Calculated properties

With r2SCAN meta-GGA, we obtain for HfSrGeO5 (C2/c, No. 15) a Hf NQCC (absolute value) of 3191 MHz, a Hf NQR frequency ν_NQR (highest line) of 679 MHz, an EFG tensor eigenvalue Vzz for Ge of 2.03 ×10²¹ V/m², an EFG asymmetry parameter η at the Ge site of 0.81, a Ge NQCC (absolute value) of 9.61 MHz and a Ge NQR frequency ν_NQR (highest line) of 1.51 MHz.
With r2SCAN meta-GGA, we obtain for Al2Ga8Mg (P-1, No. 2) an Al NQCC (absolute value) of 1.94 MHz and an Al NQR frequency ν_NQR (highest line) of 0.579 MHz.
With r2SCAN+rVV10, we obtain for BaIO3F (P21/c, No. 14) an I NQCC (absolute value) of 929 MHz, an I NQR frequency ν_NQR (highest line) of 279 MHz, an EFG tensor eigenvalue Vzz for F of -0.75 ×10²¹ V/m² and an EFG asymmetry parameter η at the F site of 0.38.
With r2SCAN meta-GGA, we obtain for Ce3Ni2B2N3 (I4/mmm) a B NQCC (absolute value) of 1.19 MHz and a B NQR frequency ν_NQR (highest line) of 0.596 MHz.